Computed values

Compound  Space group  System  Functional  Result
TiW₂CN₂  P6̄m2, no. 187  -  r2SCAN  formation enthalpy -0.9 eV atom⁻¹
In2PAs  P-4m2  +2.25% biaxial strain in the (001) plane  r2SCAN  V/N 28 Å³/atom